cubic ThSc₃As₄ [Pm3̄m], La substitutional on Th (La_{Th}), 1/4 substitution
functional: DFT (PBEsol)
remark: doubtful
substitutional energy: 0.0 eV

InGaTe2 [R-3m], Ni substituting for In, 1 in 7
functional: PET-OMat-S (machine-learned potential)
substitutional energy: 0.8 eV